| compound | space group | theory | remark | Al4As3Sb–Al4As3P mixing energy (Pmm2 endmembers as reference) [meV atom⁻¹] |
|---|---|---|---|---|
| Al12As9SbP2 | Pm | DFT-LDA | doubtful: it includes the strain energy of another functional's geometry | 3.778 |